Calculated properties

1. amorphous InGaZnO4, Ga atom (bonded to 4 O at 1.85 to 1.89 Å), defect-free, quenched sample 7: r2SCAN with semicore states (remark: such values missed their lab check; a learned potential made the glass; the sign means little, as η is near 1) C_Q(⁷¹Ga) -10.8 MHz